wurtzite aluminum nitride, vacancy-Hf pair (V_N–Hf_Al), charge -2, atom: N with 3 Al at 1.85 to 1.89 Å and 1 Hf at 2.18 Å, 2.2 Å from the defect / r2SCAN (remark: the vacancy's electrons may be shared out unevenly) / ground-state partial charge on nitrogen from Bader analysis -2.28 e / change in N Bader charge relative to the perfect crystal 0.12 e